Simulation summary

formula	case	method	remark	result
pristine W(110)	tetrakis(tert-butoxo)hafnium adsorbed on a full inhibitor layer of pyridine (bound by pyridine → C5H4N* + ½ H2; 4.7 per nm²), less one molecule per cell,, cell footprint 1.48 nm², gas pressure set to 10 Pa	transition-state theory on r2SCAN+rVV10	not checked against measurements; with estimated vibrations	log10 of the equilibrium fractional coverage by the intact molecule, ignoring reactions (250 °C) -4.4
clean TiN (100) facet	tetrakis(dimethylamido)zirconium adsorbed, cell footprint 1.16 nm², gas pressure set to 10 Pa	transition-state theory on rev-vdW-DF2//r2SCAN+rVV10	not checked against measurements	log10 of the equilibrium fractional coverage by the intact molecule, ignoring reactions (250 °C) 0.0
bare Ru(0001)	bis(ethylcyclopentadienyl)ruthenium adsorbed on a full inhibitor layer of thiophene (bound by thiophene → C4H4S*; 2.5 per nm²), less one molecule per cell,, 1.57 nm² cell, gas at 10 Pa	transition-state theory on rev-vdW-DF2//r2SCAN+rVV10	not checked against measurements; with estimated vibrations	log10 of the equilibrium fractional coverage by the intact molecule, ignoring reactions (250 °C) -5.4
pristine Co(0001)	HfCl4 adsorbed on a full inhibitor layer of aniline (bound by aniline → C6H6N* + ½ H2; 2.0 per nm²), cell footprint 1.47 nm², gas pressure set to 10 Pa	transition-state theory on rev-vdW-DF2//r2SCAN+rVV10	not checked against measurements; the inhibitors move aside, over an unknown barrier; with estimated vibrations	log10 of the equilibrium fractional coverage by the intact molecule, ignoring reactions (250 °C) 0.0
pristine Mo(110)	MoO2Cl2 adsorbed on a full inhibitor layer of pyrrole (bound by pyrrole → C4H4N* + ½ H2; 4.6 per nm²), cell footprint 1.54 nm², gas pressure set to 10 Pa	transition-state theory on r2SCAN+rVV10	not checked against measurements; the adsorbed precursor is ionized, so this holds only at about one per cell; with estimated vibrations	log10 of the equilibrium fractional coverage by the intact molecule, ignoring reactions (400 °C) -7.3
clean (100) surface of Si₀.₅Ge₀.₅ with p(2×2) ordering of buckled dimers	PCl3 adsorbed, cell footprint 1.22 nm², gas pressure set to 10 Pa	transition-state theory on r2SCAN+rVV10	not checked against measurements; one random arrangement of the alloy	log10 of the equilibrium fractional coverage by the intact molecule, ignoring reactions (250 °C) -3.0
hydroxylated m-ZrO₂(1̄11) with 4.5 bridging OH/nm²	tetrakis(dimethylamido)hafnium adsorbed on a full inhibitor layer of butanal (bound by butanal + H* → C4H9O*; 3.0 per nm²), cell footprint 1.33 nm², gas pressure set to 10 Pa	transition-state theory on HSE06-D3(BJ)//r2SCAN+rVV10	not checked against measurements; with estimated vibrations	log10 of the equilibrium fractional coverage by the intact molecule, ignoring reactions (250 °C) -7.9
amorphous HfO₂ with 6.7×10¹⁴ OH/cm²	(cyclopentadienyl)tris(dimethylamido)hafnium adsorbed on a full inhibitor layer of butanethiol (bound by BuSH + OH* → C4H9S* + H2O; 3.3 per nm²), less one molecule per cell,, cell footprint 1.19 nm², gas pressure set to 10 Pa	transition-state theory on rev-vdW-DF2//r2SCAN+rVV10	not checked against measurements; one patch of a glass that a learned potential made; with estimated vibrations	log10 of the equilibrium fractional coverage by the intact molecule, ignoring reactions (250 °C) -8.9
a-Si₃N₄ with 4.3 NH₂/nm² and 4.3 NH/nm²	Si2H6 adsorbed, cell footprint 1.16 nm², gas pressure set to 10 Pa	transition-state theory on optB88-vdW//r2SCAN+rVV10	not checked against measurements; one patch of a glass that a learned potential made; the slab has a lower form	log10 of the equilibrium fractional coverage by the intact molecule, ignoring reactions (250 °C) -6.8
pristine Cu(111)	tetrakis(dimethylamido)hafnium adsorbed on a full inhibitor layer of (dimethylamino)dimethyl(octyl)silane (bound by SiMe2(nOct)(NMe2) → SiC12H28N* + ½ H2; 1.3 per nm²), less one molecule per cell,, cell footprint 1.48 nm², gas pressure set to 10 Pa	transition-state theory on r2SCAN+rVV10	not checked against measurements; with estimated vibrations	log10 of the equilibrium fractional coverage by the intact molecule, ignoring reactions (250 °C) -4.0
native oxide of molybdenum, modeled as amorphous MoO₃ with 4.1 OH per nm²	HfCl4 adsorbed on a full inhibitor layer of (dimethylamino)trimethylsilane (bound by SiMe3(NMe2) + H* → SiC3H9* + C2H7N; 2.7 per nm²), less one molecule per cell,, cell footprint 1.46 nm², gas pressure set to 10 Pa	transition-state theory on rev-vdW-DF2//r2SCAN+rVV10	not checked against measurements; one patch of a glass that a learned potential made; with estimated vibrations	log10 of the equilibrium fractional coverage by the intact molecule, ignoring reactions (250 °C) -4.1
amorphous TiO₂ with 4.1×10¹⁴ OH/cm²	bis(ethylcyclopentadienyl)ruthenium adsorbed on a full inhibitor layer of ethanol (bound by EtOH + OH* → C2H5O* + H2O; 4.1 per nm²), less one molecule per cell,, cell footprint 1.46 nm², gas pressure set to 10 Pa	transition-state theory on rev-vdW-DF2//r2SCAN+rVV10	not checked against measurements; one patch of a glass that a learned potential made; with estimated vibrations	log10 of the equilibrium fractional coverage by the intact molecule, ignoring reactions (250 °C) -8.7